Calculated properties

[r²SCAN+SOC] Ta2SnSe4 (space group Imm2, orthorhombic), (100) facet, d_slab = 8.5 Å: work function = 4.3 eV
[PET-OMAD-S (machine-learned potential)] La2GaAl2Ge (space group P-6m2, hexagonal): formation energy = -0.6 eV per atom
[SCAN+rVV10] Ag9Cu (space group P4/m, tetragonal), (110) facet, d_slab = 18.0 Å (remark: doubtful): density of states within about 0.2 eV of the Fermi level = 0.270 states/eV per atom
[r2SCAN meta-GGA] wurtzite zinc(II) oxide, palladium substitutional on zinc, sublattice concentration 1/18: net spin moment of the cell = 2 μB, largest spin moment on one atom = 1.150 μB
[vdW-DF2] barium ruthenate (space group P6_3mc, hexagonal), fluorine substitutional on oxygen, doped with 5.56% fluorine (remark: doubtful: the cells may differ in a second way, such as a distortion that only some of them made, so their differences needn't come from the stated change): density of states within about 0.4 eV of the Fermi level = 0.550 states/eV per atom
[r2SCAN meta-GGA] BaMgBiF (space group P4/nmm, tetragonal), sulfur substitutional on fluorine, sublattice concentration 1/8: largest spin moment on one atom = 0.108 μB
[HSE06 hybrid DFT] scandium monoselenide (space group P6_3/mmc, hexagonal): density of states within about 0.4 eV of the Fermi level = 0.379 states/eV per atom
[SG4] InAlSe2 (space group I4/mcm), (100) surface, 12.2 Å film (remark: doubtful): density of states within about 0.2 eV of the Fermi level = 0.130 states/eV per atom
[r²SCAN+rVV10] Ga3N2P (space group R3, rhombohedral), manganese substitutional on gallium (next to 3 N and 1 P), sublattice concentration 1/24 (remark: doubtful): calculated widest gap near the Fermi level = 0.321 eV
[GGA-PBEsol] Mg3Ga, (111)-oriented film, ~12 Å thick, outermost Ga replaced by Sn: work function = 3.7 eV
[MEAM (force field)] Fe8Pt (space group I4/mmm, tetragonal) (remark: without LO-TO splitting): highest zone-center phonon frequency = 283 cm⁻¹
[PET-OMat-S (machine-learned potential)] Ta3Mn (space group P4/mmm, tetragonal), zirconium substitutional on tantalum (13-fold site), sublattice concentration 1/24: substitution energy = 0.4 eV
[HSE06 hybrid DFT] Ti3Pt2Zn (space group Pmma, orthorhombic), magnesium substitutional on titanium (next to 6 Pt, 4 Ti and 2 Zn), sublattice concentration 1/12: density of states within about 0.4 eV of the Fermi level = 0.387 states/eV per atom, spin polarisation near the Fermi level = 12.05 %, net spin moment of the cell = 7.253 μB, largest spin moment on one atom = 0.734 μB
[DFT-LDA] SnGe4S2Te3 (space group R3m, rhombohedral), (11-20) facet, d_slab = 6.1 Å: electron affinity = 4.4 eV
[MS1] 4H-silicon carbide (space group P6_3mc, hexagonal), zinc substitutional on silicon (site 2 of 2), sublattice concentration 1/16 (remark: doubtful: it includes the strain energy of another functional's geometry): substitution energy = 4.4 eV
[N12] TiWCoPt (space group Pmmm, orthorhombic), neutral vacancy on the cobalt sublattice, relative to the pure elements, supercell of 32 atoms (remark: doubtful: it includes the strain energy of another functional's geometry): formation energy = 2.7 eV
[r2SCAN meta-GGA] YbPt3 (space group Pm-3m), Co substituting for Pt, 1 in 24 (remark: doubtful: it includes the strain energy of another functional's geometry): substitution energy = 1.1 eV
[BEEF-vdW] Ni4Cu3Zn (space group I4/mmm, tetragonal), gallium substitutional on zinc, sublattice concentration 1/4: density of states within about 0.4 eV of the Fermi level = 1.055 states/eV per atom
[GGA-PBEsol] rhombohedral perovskite LaCuO3, lead substitutional on copper, sublattice concentration 1/8 (remark: doubtful): substitution energy = 0.4 eV
[MACE-MPA-0+D3(BJ) (machine-learned potential)] LuSbI6 (space group C2) (remark: without LO-TO splitting): highest zone-center phonon frequency = 160 cm⁻¹
[GGA-PBEsol] GaSi2P (space group I-42d): elastic constant C44 = 67.79 GPa, Poisson's ratio (Hill average) = 0.228, Vickers hardness (empirical estimate) = 8.376 GPa, longitudinal speed of sound in a polycrystal = 6.933 km/s, transverse speed of sound in a polycrystal = 4.115 km/s, elastic Debye temperature = 500.8 K
[DFT-LDA] UCuGa (space group P6_3/mmc, hexagonal), (10-10) facet, d_slab = 7.9 Å: net magnetic moment = 0.7 μB per atom
[GGA-PBEsol] CsLiCdTe2 (space group I-4m2, tetragonal), (100) facet, d_slab = 9.2 Å: electron affinity = 3.0 eV
[SG4] Hf2TiNi (space group P4/mmm, tetragonal), (110) facet, d_slab = 11.0 Å: calculated band gap = 0.0 eV